When Pb6GaBi [R-3m] is calculated with DFT (PBE), the calculated density is 10.34 g cm⁻³, the average distance from each atom to its closest neighbor is 3.375 Å, the lattice parameter a is 5.532 Å, the c-axis lattice parameter is 27.66 Å and the average first-shell bond length around the Pb site is 3.540 Å. When Bi₂Te₃ (bismuth telluride) [R3̄m] (+1.6% biaxial strain in the (0001) plane, other dimensions held) is calculated with r2SCAN+D3(BJ)-ATM+SOC, the strain energy per atom is 4.573 meV per atom and the average in-plane stress (tensile positive) is 1.263 GPa.